Q: What does MACE-MPA-0 (machine-learned potential) give for cadmium gallate spinel (biaxially strained by +0.5% in the (001) plane)?
A: The energy relative to the unstrained cell is 0.230 meV/atom and the mean in-plane stress, positive in tension is 0.619 GPa.

Q: What does PET-OMAD-S (machine-learned potential) give for rhombohedral C2 N3 Nb5 (space group R$\bar{3}$m, no. 166) ((10$\bar{1}$0) in-plane biaxial strain of +3%, no out-of-plane cell relaxation)?
A: The energy relative to the unstrained cell is 36.02 meV/atom and the mean in-plane stress, positive in tension is 16.76 GPa.

Task: estimate the PET-MAD-S 1.6 (machine-learned potential) result for monoclinic Al3 Ga3 N4 P2 (space group Cm, no. 8) (biaxially strained by -2.4% in the (001) plane).
Answer: energy relative to the unstrained cell 12.32 meV/atom and mean in-plane stress, positive in tension -6.251 GPa

Q: What does PET-MAD-S 1.6 (machine-learned potential) give for monoclinic Cd2 S7 Se1 Zn6 (space group Cm, no. 8) (biaxially strained by +0.75% in the (010) plane)?
A: The energy relative to the unstrained cell is 0.900 meV/atom and the mean in-plane stress, positive in tension is 0.889 GPa.

Task: estimate the CHGNet 0.3.0 (machine-learned potential) result for monoclinic zirconium titanate (space group Pc, no. 7) (biaxially strained by -3.6% in the (010) plane).
Answer: energy relative to the unstrained cell 21.39 meV/atom and mean in-plane stress, positive in tension -8.416 GPa

Q: What does PET-OMAD-S+D3(BJ) (machine-learned potential) give for trigonal Al3 As1 P1 Sb1 (space group P3m1, no. 156) (under uniaxial strain of -2% in the [11$\bar{2}$0] direction)?
A: The energy relative to the unstrained cell is 2.331 meV/atom and the uniaxial stress, positive in tension is -1.595 GPa.

Q: What does SevenNet-0 (machine-learned potential) give for Hg2SSe (space group P3m1) (+1% biaxial strain in the (0001) plane)?
A: The energy relative to the unstrained cell is 1.204 meV/atom and the mean in-plane stress, positive in tension is 0.661 GPa.

Task: estimate the GGA-PBEsol result for monoclinic Be3 O3 Se1 Zn1 (space group Pm, no. 6) (+1.5% [100] uniaxial strain, lateral dimensions fixed).
Answer: energy relative to the unstrained cell 1.281 meV/atom and uniaxial stress, positive in tension 2.732 GPa